Calculated properties

crystal  space group  system  theory  remark  result
Mn<sub>4</sub>MgS<sub>6</sub>  R-3  -2.4% equibiaxial strain in (0001)  DFT (PBEsol)  -  volume 14.7 A^3/atom
GaB3N2As2  P3m1  -  r2SCAN+rVV10  -  formation energy per atom 0.40 eV/atom
HfZrO4  P-4m2  +1.5% biaxial strain in the (001) plane  GW (G0W0 from PBE)  -  theoretical E<sub>g</sub>^dir 5.687 eV
HfZrSi2O8  C222  -1% uniaxial strain along [100]  DFT (PBE)  -  lowest optical-branch frequency at the BZ center (negative for an imaginary mode) 99.37 cm^-1
In3GaSe2S2  P3m1  +3% biaxial strain in the (0001) plane, other dimensions held  revPBE+D3(BJ)  -  theoretical E<sub>g</sub>^dir 0.424 eV
BaPd<sub>2</sub>SbBi  Pmm2  +2.4% equibiaxial strain in (001)  SevenNet-0 (machine-learned potential)  -  E<sub>strained</sub> − E<sub>unstrained</sub> 6.532 meV per atom; average in-plane normal stress (+ tensile, − compressive) 1.749 GPa
Ti<sub>2</sub>CN  R-3m  -  WC  -  N(E) within ~0.2 eV of E<sub>F</sub> 0.335 states/eV per atom; average electron speed at the Fermi level 5.930 10⁵ m/s
cubic perovskite strontium hafnate  -  pressure: 2 GPa  DFT (PBE)  doubtful  orientationally averaged effective hole mass (harmonic average) 1.253 m0
SrNi2In3  P6/mmm  -  DFT (PBE)  -  net magnetization 0.00 μB/atom
ZrSiO4  R-3m  at 2 GPa  HSE06@PBE  -  theoretical E<sub>g</sub>^dir 5.409 eV
Ni<sub>5</sub>Pt<sub>3</sub>Si<sub>4</sub>  P3m1  +0.75% equibiaxial strain in (10-10)  PET-OMat-S (machine-learned potential)  -  E<sub>strained</sub> − E<sub>unstrained</sub> 0.891 meV per atom; average in-plane normal stress (+ tensile, − compressive) 1.457 GPa
NiCo<sub>2</sub>PtSi<sub>8</sub>  R3m  -  DFT (PBEsol)  -  N(E) within ~0.4 eV of E<sub>F</sub> 0.231 states/eV per atom
Ba2ZrTiO6  P4/mmm  +4.5% uniaxial strain along [001], other dimensions held  DFT-LDA  -  E<sub>strained</sub> − E<sub>unstrained</sub> 17.61 meV per atom; uniaxial tensile stress (negative in compression) 7.690 GPa
Co3PdSi8  Pmmm  -  PET-OMat-S (machine-learned potential)  -  arithmetic mean of the Voigt and Reuss shear moduli 40.04 GPa; Young's modulus (Voigt–Reuss–Hill average) 110.0 GPa
ReSeTe  P63mc  -  r2SCAN meta-GGA  -  N(E) within ~0.2 eV of E<sub>F</sub> 0.787 states/eV per atom
Al2PAs  P-4m2  +3% shear strain between [001] and [110]  DFT (PBE)  -  lowest optical-branch frequency at the BZ center (negative for an imaginary mode) 87.22 cm^-1; average electronic part of the relative permittivity 8.851
ordered AlAs<sub>0.75</sub>Sb<sub>0.25</sub>  R3m  -  DFT-LDA  doubtful  average electronic part of the relative permittivity 10.54; long-wavelength refractive index n<sub>∞</sub> averaged over polarisation directions 3.246
CSi3O8  Fmm2  -  MACE-MPA-0 (machine-learned potential)  -  formation energy per atom -2.37 eV/atom
YGaIn<sub>2</sub>N<sub>4</sub>  Pm  +1% [001] uniaxial strain  SevenNet-l3i5 (machine-learned potential)  -  E<sub>strained</sub> − E<sub>unstrained</sub> 0.625 meV per atom; uniaxial tensile stress (negative in compression) 1.305 GPa
ordered NiGe<sub>0.5</sub>Si<sub>0.5</sub>  Pmc2<sub>1</sub>  -  DFT (PBEsol)  -  N(E) within ~0.2 eV of E<sub>F</sub> 0.282 states/eV per atom
Y5LuTa2O14  C2/m  -  mBJ  doubtful  m<sub>e</sub>* 2.04 m0
WC-type hafnium monosulfide  -  -  r2SCAN meta-GGA  -  volume 17.0 A^3/atom
SnCu<sub>4</sub>As<sub>4</sub>  P-43m  -  DFT (PBE)  -  N(E) within ~0.2 eV of E<sub>F</sub> 0.505 states/eV per atom
MoGeSi  P4mm  -  DFT (PBEsol)  -  volumetric mass density 7.745 g/cm3; mean nearest-neighbour distance 2.611 Å; a-axis length 3.244 Å; lattice parameter c 16.02 Å; avg. NN distance at the Mo site (10 neighbors) 2.652 Å
NiPt<sub>2</sub>Fe  P4/mmm  uniaxial [001] strain of +2%, laterally clamped  DFT (PBEsol)  -  net magnetization 1.17 μB/atom
SnGeO4  Pmn21  +0.5% uniaxial strain along [100]  DFT (PBE)  -  m<sub>e</sub>* 0.17 m0
Hg3ZnTe4  P-4m2  -  PET-OMAD-S (machine-learned potential)  without LO-TO splitting  maximum zone-center phonon frequency (no LO-TO splitting) 172 cm^-1
ordered Sc<sub>0.5</sub>In<sub>0.5</sub>N  P4/mmm  -  r2SCAN meta-GGA  -  B<sub>0</sub> 198 GPa
MoW<sub>2</sub>GeSi<sub>5</sub>  Cm  +0.75% equibiaxial strain in (001)  PET-OMAD-S (machine-learned potential)  -  volume 13.8 A^3/atom
PbCdSSe  R3m  +1% equibiaxial strain in (10-10)  rev-vdW-DF2  -  volume 25.7 A^3/atom
VHf<sub>2</sub>Se<sub>6</sub>  -  ultrathin sheet, under an in-plane biaxial strain of +2.4%  DFT (PBEsol)  -  N(E) within ~0.2 eV of E<sub>F</sub> 0.548 states/eV per atom; spin polarization ratio near the Fermi energy 86.68 %; max. atomic spin moment m<sub>s</sub> 1.132 Bohr magnetons; E<sub>strained</sub> − E<sub>unstrained</sub> 9.964 meV per atom; mean normal membrane stress (tension positive) 1.683 N/m
Mg2SnS4  Pnma  +1.2% uniaxial strain along [010]  DFT (PBE)  -  volume 22.4 A^3/atom